MoO2Cl2/F-terminated TiN(111), the F filling every site of the would-be next N layer, molecularly adsorbed at 1.08 per nm²
functional: rev-vdW-DF2
remark: partly dissociated, with a bond stretched by over 18%; an idealized termination; at best metastable, as a reacted form is lower in r2SCAN+rVV10; a bond of the surface opens
minimum O-Ti distance between adsorbate O and surface Ti: 1.98 Å